{"formula": "intermetallic RuPt", "sg": "P4/mmm, No. 123", "case": "+3.38% shear strain between [001] and [100]", "xc": "vdW-DF-C09", "lowest zone-center optical phonon frequency (negative if imaginary) [cm-1]": 148.0}
{"formula": "intermetallic Au3Mg4", "sg": "I4/mmm, No. 139", "xc": "PET-OMat-S (machine-learned potential)", "lowest zone-center optical phonon frequency (negative if imaginary) [cm-1]": 40.68}
{"formula": "LuSb2O4Cl", "sg": "P4/mmm, No. 123", "xc": "MACE-MPA-0 (machine-learned potential)", "lowest zone-center optical phonon frequency (negative if imaginary) [cm-1]": 72.48}
{"formula": "GeCoSi", "sg": "Pnma, No. 62", "xc": "PET-OMat-S (machine-learned potential)", "lowest zone-center optical phonon frequency (negative if imaginary) [cm-1]": 47.02}
{"formula": "cubic sodium niobate", "xc": "PET-OMat-S+D3(BJ) (machine-learned potential)", "lowest zone-center optical phonon frequency (negative if imaginary) [cm-1]": -167.4}
{"formula": "O3-lithium chromium oxide", "case": "+0.8% uniaxial strain along [0001]", "xc": "MACE-MPA-0 (machine-learned potential)", "remark": "not the ground state", "lowest zone-center optical phonon frequency (negative if imaginary) [cm-1]": 146.8}
{"formula": "potassium mercury chloride KHg2Cl5", "sg": "Immm, No. 71", "xc": "vdW-DF-cx", "remark": "doubtful: it relaxed to a cell whose proportions differ from the given one's by over 8%", "lowest zone-center optical phonon frequency (negative if imaginary) [cm-1]": 28.52}
{"formula": "ordered Mg0.25Hg0.75S", "sg": "P-43m, No. 215", "xc": "MACE-MPA-0 (machine-learned potential)", "lowest zone-center optical phonon frequency (negative if imaginary) [cm-1]": 22.19}
{"formula": "silver platinum gallium germanide Ag3PtGa3Ge2", "sg": "P-62m, No. 189", "xc": "PET-MAD-S 1.6 (machine-learned potential)", "lowest zone-center optical phonon frequency (negative if imaginary) [cm-1]": 23.39}
{"formula": "intermetallic Pd5Al", "sg": "Pmmn, No. 59", "xc": "MACE-MPA-0 (machine-learned potential)", "lowest zone-center optical phonon frequency (negative if imaginary) [cm-1]": 40.66}
{"formula": "intermetallic Fe3Pd8", "sg": "C2/m, No. 12", "xc": "SevenNet-l3i5 (machine-learned potential)", "lowest zone-center optical phonon frequency (negative if imaginary) [cm-1]": 56.36}
{"formula": "La2GeBr2", "sg": "R-3m", "xc": "rVV10", "lowest zone-center optical phonon frequency (negative if imaginary) [cm-1]": 64.63}
{"formula": "niobium tungsten cobalt silicide Nb3WCo2Si4", "sg": "C2, No. 5", "xc": "PET-OMat-S (machine-learned potential)", "lowest zone-center optical phonon frequency (negative if imaginary) [cm-1]": 80.81}
{"formula": "W2MoCo", "sg": "R-3m", "xc": "MACE-MPA-0 (machine-learned potential)", "lowest zone-center optical phonon frequency (negative if imaginary) [cm-1]": -53.50}
{"formula": "ordered In0.5Ga0.5As", "sg": "P3m1, No. 156", "case": "on the lattice of InGaP2", "xc": "GGA-PBEsol", "lowest zone-center optical phonon frequency (negative if imaginary) [cm-1]": 24.24}
{"formula": "C24H12B2N4S4", "sg": "P-1, No. 2", "case": "at 0.5 GPa", "xc": "rVV10", "lowest zone-center optical phonon frequency (negative if imaginary) [cm-1]": 38.13}
{"formula": "barium yttrium titanium oxide BaYTi2O6", "sg": "P4/mmm, No. 123", "xc": "MACE-MPA-0 (machine-learned potential)", "lowest zone-center optical phonon frequency (negative if imaginary) [cm-1]": -116.8}
{"formula": "intermetallic RuNi3Al4", "sg": "P4/mmm, No. 123", "xc": "rVV10", "lowest zone-center optical phonon frequency (negative if imaginary) [cm-1]": 152.2}
{"formula": "C3Se8", "sg": "P-1, No. 2", "xc": "rVV10", "lowest zone-center optical phonon frequency (negative if imaginary) [cm-1]": 24.38}
{"formula": "MnRhAgSn", "sg": "F-43m", "xc": "GGA-PBEsol", "lowest zone-center optical phonon frequency (negative if imaginary) [cm-1]": 108.3}
{"formula": "lead magnesium sulfide Pb4MgS5", "sg": "I4, No. 79", "xc": "GGA-PBEsol", "lowest zone-center optical phonon frequency (negative if imaginary) [cm-1]": 47.21}
{"formula": "Co3CuNi4", "sg": "Cm", "xc": "EAM (force field)", "lowest zone-center optical phonon frequency (negative if imaginary) [cm-1]": 96.22}
{"formula": "TiSHBr", "sg": "R3m, No. 160", "xc": "rVV10", "lowest zone-center optical phonon frequency (negative if imaginary) [cm-1]": 138.9, "photon energy at which the absorption coefficient reaches 10 μm⁻¹ [eV]": 1.361, "reflectivity R(λ = 589 nm) [%]": 34.20, "index of refraction at 589 nm": 3.766, "extinction coefficient at 589 nm": 0.421, "index of refraction at 193 nm": 1.343}
{"formula": "Hg3STe2", "sg": "P3m1, No. 156", "xc": "GAM", "lowest zone-center optical phonon frequency (negative if imaginary) [cm-1]": 13.40}
{"formula": "intermetallic TiNi2Au", "sg": "P4/mmm, No. 123", "xc": "SevenNet-0 (machine-learned potential)", "lowest zone-center optical phonon frequency (negative if imaginary) [cm-1]": 74.60}
{"formula": "SnCo2SeS2", "sg": "C2/m", "xc": "GGA-PBEsol", "lowest zone-center optical phonon frequency (negative if imaginary) [cm-1]": -40.52}
{"formula": "intermetallic Sc3RuIr2Pb3", "sg": "P-62m, No. 189", "xc": "PET-OMAD-S (machine-learned potential)", "lowest zone-center optical phonon frequency (negative if imaginary) [cm-1]": 56.48}
{"formula": "cesium sodium gold antimonide CsNa2Au3Sb2", "sg": "R-3m, No. 166", "xc": "PET-OMat-S (machine-learned potential)", "lowest zone-center optical phonon frequency (negative if imaginary) [cm-1]": 27.11}
{"formula": "cesium rubidium strontium hydride CsRbSrH4", "sg": "Cmcm, No. 63", "xc": "PET-OMat-S (machine-learned potential)", "lowest zone-center optical phonon frequency (negative if imaginary) [cm-1]": -93.32}
{"formula": "CaMn3SiGe3O12", "sg": "R-3, No. 148", "xc": "PET-OMat-S (machine-learned potential)", "remark": "not the ground state", "lowest zone-center optical phonon frequency (negative if imaginary) [cm-1]": -54.60}
{"formula": "chromium bismuth oxide CrBiO3", "sg": "Pm-3m, No. 221", "xc": "GGA-PBEsol", "remark": "not the ground state", "lowest zone-center optical phonon frequency (negative if imaginary) [cm-1]": -187.7}
{"formula": "potassium sodium uranium chloride KNaUCl6", "sg": "Cm, No. 8", "xc": "MACE-MPA-0 (machine-learned potential)", "lowest zone-center optical phonon frequency (negative if imaginary) [cm-1]": 25.65}